HSE run on triclinic In4AlP2Sb3 (#1), neutral hydrogen in an interstitial position (H_i), 30-atom cell finished: calculated width of the largest electronic gap close to EF = 0.684 eV, calculated HOMO-LUMO energy gap ΔEHL = 0.000 eV
r2SCAN+SOC run on tetragonal SrIrBN (100) (#129), 9.4 Å film finished: DOS near EF (about ±0.2 eV) = 0.477 states/eV per atom
DFT-LDA run on Zn2SnGeP4 (I-4) (remark: doubtful: it includes the strain energy of another functional's geometry) finished: ΔEf = -0.19 eV atom⁻¹
r²SCAN run on orthorhombic AuAl (100) (#62), 6.2 Å film finished: γ_surf = 1.18 J/m^2
HSE run on pseudobrookite-type MgTi2O5, substitutional tungsten impurity at the magnesium site (W_Mg), 1 in 6 (remark: doubtful: differences from other cells or methods may come from unequal k-meshes, smearings or other settings) finished: highest spin moment of any atom = 0.989 μ_B
HSE03 run on cubic Mn2CoSb (110) (#216), 8.3 Å film finished: net spin moment = 2.40 Bohr magnetons per atom
HSE run on tetragonal Au5Ag2Cu (100) (#139), 6.0 Å film (remark: doubtful: it includes the strain energy of another functional's geometry) finished: γ_surf = 1.02 J/m^2
HSE run on SrAgBiSe3 (P21/m) finished: calculated width of the largest electronic gap close to EF = 1.514 eV, calculated HOMO-LUMO energy gap ΔEHL = 1.514 eV
WC run on ScInZnSe3 (P21/m), (100) surface, 14.6 Å film (remark: doubtful: it includes the strain energy of another functional's geometry) finished: γ_surf = 0.40 J/m^2
MACE-MPA-0 (machine-learned potential) run on Al7RhNi6Ag2 (I-42m) finished: volume = 13.3 Å3/atom
HSE run on orthorhombic Ca7Sn2GeN2 (#65), neutral calcium vacancy (V_Ca) (site 2 of 4), 24-atom cell finished: DOS near EF (about ±0.4 eV) = 0.259 states/eV per atom
r2SCAN+D3(BJ) run on tetragonal NaLaTiO4 (100) (#129), 3.7 Å film finished: γ_surf = 0.99 J/m^2
BEEF-vdW run on triclinic Ca2MnN3 (#2) finished: calculated band-gap energy = 0.00 eV
BEEF-vdW run on hexagonal Ni3N (#182), substitutional cobalt impurity at the nickel site (Co_Ni), 1 in 18 finished: DOS near EF (about ±0.4 eV) = 0.783 states/eV per atom
r²SCAN run on triclinic Cu5Si2S7 (#1), substitutional gallium impurity at the silicon site (Ga_Si), 1 in 4 finished: lattice parameter a = 5.285 angstrom, unit-cell parameter b = 6.362 angstrom, c lattice constant = 8.148 angstrom, mean dopant-site bond length (CN = 4) = 2.284 angstrom, ΔV/V (per-atom volumes) = 1.000 %
DFT-LDA run on MgCN2, (11-20) film, about 8 Å thick, with Cd for the outermost Mg finished: electron affinity (EA) = 2.80 eV